Calculated properties

Zn on the Sc sublattice at the Σ5 (310)[001] symmetric tilt GB of Cu3Au-type Al3Sc, substituting for Sc 3.7 Å from the boundary plane, one solute atom per 1.06 nm² by r2SCAN (remark: not checked against measurements) -> energy change on moving the solute from a substitutional site in bulk Al3Sc to the segregation site -0.36 eV